First-principles data

r2SCAN+rVV10 run on germanium-antimony-selenium glass (31 at.% Ge, 14 at.% Sb and 55 at.% Se) (remark: a learned potential made the glass) finished: mass per unit volume = 4.882 g/cm³, E-modulus = 25.1 GPa, mean number of nearest neighbours = 2.79, average bond length d_avg = 2.513 angstrom, energy of formation from the elements = -0.153 eV per atom
r2SCAN+rVV10 run on Al/Si-doped HfO2 glass (7 cation % Al and 5 cation % Si) (remark: a learned potential made the glass) finished: mass per unit volume = 8.718 g/cm³, E-modulus = 137 GPa, ⟨CN_cation⟩ = 6.10, average bond length d_avg = 2.069 angstrom, energy of formation from the elements = -3.65 eV per atom